Simulation summary

SevenNet-0 (machine-learned potential) run on rhombohedral NaLiTaNbO6 in No. 146 finished: elastic stiffness coefficient c44 = 42.09 GPa, highest phonon frequency at q = 0 for the cell used in the calculation = 886.7 cm^-1, excess enthalpy over a mechanical mixture of R3 Li2TaNbO6 and R3 Na2TaNbO6 = 14.35 meV atom⁻¹, Poisson's ratio ν_H in the Hill approximation = 0.281, aggregate compressional wave velocity V_P = 5.398 km/s, transverse wave speed c_T in a polycrystalline solid = 2.981 km/s
MACE-MPA-0 (machine-learned potential) run on rhombohedral NaLiTa2O6 in No. 146 finished: elastic stiffness coefficient c44 = 65.37 GPa, highest phonon frequency at q = 0 for the cell used in the calculation = 916.8 cm^-1, Poisson's ratio ν_H in the Hill approximation = 0.222, aggregate compressional wave velocity V_P = 5.347 km/s, transverse wave speed c_T in a polycrystalline solid = 3.197 km/s, elastic Debye temperature θ_D = 463.8 K
MACE-MPA-0 (machine-learned potential) run on delafossite AgInO2 in No. 166 finished: elastic stiffness coefficient c44 = 16.68 GPa, Poisson's ratio ν_H in the Hill approximation = 0.348
MACE-MPA-0 (machine-learned potential) run on HfMoN2 in P-6 finished: elastic stiffness coefficient c44 = 79.48 GPa, highest phonon frequency at q = 0 for the cell used in the calculation = 515.3 cm^-1, Poisson's ratio ν_H in the Hill approximation = 0.388, aggregate compressional wave velocity V_P = 5.506 km/s, transverse wave speed c_T in a polycrystalline solid = 2.353 km/s, elastic Debye temperature θ_D = 350.1 K
PET-OMat-S (machine-learned potential) run on tetragonal Zr2PdZn in No. 123 finished: elastic stiffness coefficient c44 = 41.92 GPa, Poisson's ratio ν_H in the Hill approximation = 0.395, aggregate compressional wave velocity V_P = 4.357 km/s, transverse wave speed c_T in a polycrystalline solid = 1.818 km/s, elastic Debye temperature θ_D = 230.7 K
MACE-MPA-0 (machine-learned potential) run on trigonal CoNiTe4 in No. 164 finished: elastic stiffness coefficient c44 = 12.22 GPa
PET-OMat-S (machine-learned potential) run on rhombohedral Zr2RuFeSe2 in No. 160 finished: elastic stiffness coefficient c44 = 78.00 GPa, Poisson's ratio ν_H in the Hill approximation = 0.241, aggregate compressional wave velocity V_P = 5.225 km/s, transverse wave speed c_T in a polycrystalline solid = 3.053 km/s, elastic Debye temperature θ_D = 385.9 K
SevenNet-0 (machine-learned potential) run on trigonal MgMnMo2N4 in No. 164 finished: elastic stiffness coefficient c44 = 57.18 GPa, Poisson's ratio ν_H in the Hill approximation = 0.363
MACE-MPA-0 (machine-learned potential) run on tetragonal MnGaSn in No. 129 finished: elastic stiffness coefficient c44 = 39.75 GPa
SevenNet-0 (machine-learned potential) run on trigonal WAlN2 in No. 156 finished: elastic stiffness coefficient c44 = 22.93 GPa, Poisson's ratio ν_H in the Hill approximation = 0.392, aggregate compressional wave velocity V_P = 5.269 km/s, transverse wave speed c_T in a polycrystalline solid = 2.219 km/s, elastic Debye temperature θ_D = 329.7 K
PBEsol run on CdZn4Se3Te2 in R3m finished: elastic stiffness coefficient c44 = 19.03 GPa
SevenNet-l3i5 (machine-learned potential) run on corundum-type In2O3 in No. 167 finished: elastic stiffness coefficient c44 = 54.58 GPa, Poisson's ratio ν_H in the Hill approximation = 0.330, aggregate compressional wave velocity V_P = 5.724 km/s, transverse wave speed c_T in a polycrystalline solid = 2.883 km/s, elastic Debye temperature θ_D = 406.5 K
PET-OMat-S (machine-learned potential) run on tetragonal Cs2PbCdBr5Cl in No. 123 finished: elastic stiffness coefficient c44 = 6.24 GPa, highest phonon frequency at q = 0 for the cell used in the calculation = 159.5 cm^-1
SevenNet-0 (machine-learned potential) run on trigonal K2O in No. 147 finished: elastic stiffness coefficient c44 = 5.82 GPa
PET-OMat-S (machine-learned potential) run on Co6NiPdSi8 in R3 finished: elastic stiffness coefficient c44 = 86.85 GPa, highest phonon frequency at q = 0 for the cell used in the calculation = 432.0 cm^-1, excess enthalpy over a mechanical mixture of R3 Co3NiSi4 and R3 Co3PdSi4 = 1.728 meV atom⁻¹, Poisson's ratio ν_H in the Hill approximation = 0.305, aggregate compressional wave velocity V_P = 6.986 km/s, transverse wave speed c_T in a polycrystalline solid = 3.697 km/s
PBEsol run on tetragonal HgZnTe2 in No. 115 finished: elastic stiffness coefficient c44 = 23.21 GPa, Poisson's ratio ν_H in the Hill approximation = 0.330, aggregate compressional wave velocity V_P = 3.130 km/s, transverse wave speed c_T in a polycrystalline solid = 1.575 km/s, elastic Debye temperature θ_D = 167.2 K
PBE run on rhombohedral HgZnSeTe in No. 160 (remark: doubtful) finished: elastic stiffness coefficient c44 = 14.62 GPa, Poisson's ratio ν_H in the Hill approximation = 0.335, aggregate compressional wave velocity V_P = 3.111 km/s, transverse wave speed c_T in a polycrystalline solid = 1.550 km/s, elastic Debye temperature θ_D = 166.5 K
SevenNet-0 (machine-learned potential) run on trigonal HfWCN in No. 156 finished: elastic stiffness coefficient c44 = 68.61 GPa
MACE-MPA-0+D3(BJ) (machine-learned potential) run on InGaS2 in P3m1 finished: elastic stiffness coefficient c44 = 10.22 GPa, Poisson's ratio ν_H in the Hill approximation = 0.231
Stillinger-Weber (force field) run on Cd8Se4TeS3 in R3m finished: elastic stiffness coefficient c44 = 30.05 GPa, highest phonon frequency at q = 0 for the cell used in the calculation = 353.9 cm^-1, excess enthalpy over a mechanical mixture of R3m Cd2SeTe and R3m Cd2SeS = 8.579 meV atom⁻¹
SevenNet-0 (machine-learned potential) run on rhombohedral ScInGa2O6 in No. 146 finished: elastic stiffness coefficient c44 = 54.53 GPa, highest phonon frequency at q = 0 for the cell used in the calculation = 613.3 cm^-1, excess enthalpy over a mechanical mixture of R3 ScIn3O6 and R3 ScGa3O6 = 11.80 meV atom⁻¹, Poisson's ratio ν_H in the Hill approximation = 0.328, aggregate compressional wave velocity V_P = 6.482 km/s, transverse wave speed c_T in a polycrystalline solid = 3.280 km/s
MACE-MPA-0 (machine-learned potential) run on rhombohedral Zr5CN4 in No. 166 finished: elastic stiffness coefficient c44 = 166.0 GPa
MACE-MPA-0 (machine-learned potential) run on tetragonal ThCo2Si2 in No. 139 finished: elastic stiffness coefficient c44 = 89.70 GPa, Poisson's ratio ν_H in the Hill approximation = 0.272, aggregate compressional wave velocity V_P = 5.471 km/s, transverse wave speed c_T in a polycrystalline solid = 3.064 km/s, elastic Debye temperature θ_D = 406.2 K
PET-OMat-S (machine-learned potential) run on TaIrCo2 in P4/mmm finished: elastic stiffness coefficient c44 = 187.9 GPa, Poisson's ratio ν_H in the Hill approximation = 0.249